Computed values

F_i in low-density a-InGaZnO4 (ρ = 4.75 g/cm³), fluoride site in the -1 state, F bound to 2 In (2.17, 2.25 Å), E_F at the CB edge, ref. ½F2 by DD-PBE0 (remark: a learned potential made the glass; not checked against measurements; one site in one model) -> defect formation energy, q = -1 -3.95 eV
vanadium disilicide (No. 180), randomly distributed V vacancies, V-site fraction 37%, overall site fraction 12.2/100 by PBEsol -> typical nearest-neighbour V–V separation 3.03 Å, typical distance d(V–Si) to the closest Si atom 2.46 Å, typical nearest-neighbour Si–Si separation 2.45 Å
layered Ruddlesden-Popper perovskite Ca3Hf2O7, (001) film at 0% biaxial strain, space group Cmc21, the ideal Ruddlesden-Popper cell's axes a ≤ b, single domain at 0 K and fixed strain by LDA (remark: not checked against measurements) -> mean static relative permittivity 22.0, static dielectric constant perpendicular to the film 20.6, static dielectric constant along a 22.7, b-axis static dielectric constant 22.7, zero-frequency relative permittivity for E ∥ c 20.6
polar orthorhombic (Pca21) ZrO2 with Ca on 3.12% of the cation sites and Ta on 6.25% of the cation sites, stress-free, one quasi-random Zr29Ta2CaO64 cell by r2SCAN (remark: not checked against measurements) -> direction-averaged optical permittivity 5.04
ditantalum nitride (No. 162), Ru impurity, chemical-potential range limited by precipitation of the pure elements or by vacancies forming spontaneously, without other compounds as competing phases by PBEsol on r2SCAN geometries (remark: the same calculation in r2SCAN missed its lab check) -> activation energy for Ta-vacancy-mediated diffusion at equilibrium under Ta-rich conditions, referenced to the most stable site 5.61 eV, activation energy for Ta-vacancy-mediated diffusion at equilibrium under N-rich conditions, referenced to the most stable site 4.03 eV
the reaction SiCl3CH3* → CH3* + SiCl3* on Si-terminated C49-TiSi2(021) (axes a < c < b) by RPBE//rev-vdW-DF2 -> E_TS − E(gas-phase reactant) 2.35 eV
O interstitial in an Pt(111)/amorphous ZrO2/Pt(111) stack, d = 1.1 Å from the electrode's outermost plane, interface 1, 9.9×10¹³ cm^-2 by LAK (remark: one site in one model; run without spin; not checked against measurements) -> E_f at the electrode's E_F (O2 molecule reference) -1.34 eV
reaction Al(CH3CH(CH2)CH3)3* + Ti(N(CH3)2)2Cl2* → Al(CH3CH(CH2)CH3)3Cl* + Ti(N(CH3)2)2Cl* on Al-terminated γ-TiAl(110) by optB88-vdW//rev-vdW-DF2 (remark: this method puts whole depositions too far uphill) -> reaction energy relative to isolated adsorbed species, without coadsorbate interactions -0.11 eV
isolated slab with 5 metal-atom layers built from bulk P42/nmc ZrO2 in the (110) orientation, indices based on a 3.6 × 3.6 × 5.2 Å unit cell, bare surfaces, symmetry preserved by PBEsol on r2SCAN+rVV10 geometries (remark: not checked against measurements; keeps its phase only while its symmetry is held) -> E_surf (mean of both faces) 1.9 J m-2, ΔE vs. bulk monoclinic (P21/c) 706.6 meV per cation, abs. face-to-face vacuum-level offset 0.00 eV
half-Heusler ZrNiBi, relaxed using the r2SCAN functional by LAK + Boltzmann transport with a constant relaxation time (remark: the same calculation in r2SCAN missed its lab check on Hall coefficients for a constant mean free path) -> normal Hall coefficient at 295 K (low field, negative for n-type conduction) -3.06 ×10⁻¹⁰ m³/C
cadmium sulfide (No. 186), Hg substituting for Cd at the I2 intrinsic stacking fault on (0001), q = 0 by HSE06 on r2SCAN geometries (remark: not checked against measurements) -> E_seg at the site nearest the fault plane, negative for binding -0.010 eV
vapor-phase SiCl2 insertion into a bond of Al(CH3)2Cl producing Al(SiCl3)(CH3)2 by r2SCAN-D4//ωB97X-D3(BJ) -> enthalpy change from reactants to products at 298 K -86.1 kJ mol⁻¹
CH3CH2CH2CH3 adsorbate on Pt(111) by r2SCAN+rVV10//rev-vdW-DF2 (remark: the same calculation in rev-vdW-DF2 missed its lab check) -> adsorbate binding energy (negative = attractive) -0.73 eV, formation energy relative to CH4(g) and H2(g) 1.48 eV
amorphous In-Ga-Zn oxide (In:Ga:Zn = 5:1:6), O atom (neighbours Zn at 1.87 Å (which has 3 O), In at 2.11 Å (6 O), In at 2.17 Å (6 O); 3.08 Å from the defect) at an O vacancy (charge +1; the missing O was bonded to 1 In, 1 Ga and 1 Zn; nearest metals Zn at 1.7 Å, Ga at 1.9 Å, In at 2.7 Å, Zn at 3.3 Å and Zn at 3.3 Å) by HSE06 on r2SCAN geometries (remark: a learned potential made the glass; it may ionize in a larger cell; this form is never the stable one in HSE06) -> local s spin magnetization inside the PAW sphere 0.005 electrons, p-orbital spin population in the atom's PAW sphere 0.049 electrons
Al-O cleavage reaction in the wet etch of Al silicate by aqueous OH⁻ (model cluster Al(OH)2(H2O)-OSi(OH)3), 3 further explicit waters, etchant at 1 mol/L by DLPNO-CCSD(T)/CBS//B3LYP-D4 plus ωB97M-V/SMD solvation (remark: this method missed its lab check; includes the metal's uptake of water; the metal may hold too few waters; forms with a further bridge, which can be much lower, were left out) -> relative Gibbs energy of the pre-reactive complex (25 °C, separated reactants as zero) -71.0 kJ mol⁻¹, relative free energy of the product complex (PC) at 25 °C, with the sum of the isolated reactants set to zero -54.7 kJ mol⁻¹
gaseous ZrCl3(NCMe), name: (acetonitrile)trichlorozirconium by ωB97M-V//ωB97X-D3(BJ) (remark: not checked against measurements) -> electron affinity (adiabatic) 1.72 eV